DFT results

## monoclinic Nb2Ba2O7 in C2/m, No. 12
PET-OMAD-S (machine-learned potential) results
G_VRH: 16.18 GPa
VRH Young's modulus: 43.93 GPa
Poisson's ratio from the Hill-averaged bulk and shear moduli: 0.357
longitudinal sound velocity v_l (polycrystalline): 4.120 km s⁻¹
transverse sound velocity v_t of the polycrystalline aggregate: 1.940 km s⁻¹
θ_D^el: 239.1 K